the reaction CH2CC* + O* → CHCC* + OH* on Ru(10-15)
functional: optB88-vdW//rev-vdW-DF2
remark: not checked against measurements
surface reaction energy ΔE, each adsorbate in its own cell: 0.59 eV

isolated neutral C–Co atom pair, lowest-energy spin-unrestricted solution found
functional: scalar-relativistic r2SCAN
net unpaired electron count at an internuclear distance of 0.35 Å: 3
net unpaired electron count at an internuclear distance of 0.4 Å: 3
net unpaired electron count at an internuclear distance of 0.45 Å: 3
net unpaired electron count at an internuclear distance of 0.5 Å: 3
net unpaired electron count at an internuclear distance of 0.6 Å: 1
net unpaired electron count at an internuclear distance of 0.7 Å: 1